Computed values

- L21 Co2FeGa, Cd_Ga center, sublattice concentration 1/8: DFT (r2SCAN) density of states within about 0.4 eV of the Fermi energy 0.532 states/eV per atom, spin polarisation of the electronic states near the Fermi level -32.93 %, total spin moment per cell 42.23 μ_B, largest local spin magnetic moment μ_spin 2.984 μ_B
- Ni5SnGe (P4/mmm): r2SCAN+SOC (remark: doubtful: the average over energy may be far from the value at the Fermi level itself, and can even change the other way) density of states within about 0.4 eV of the Fermi energy 0.445 states/eV per atom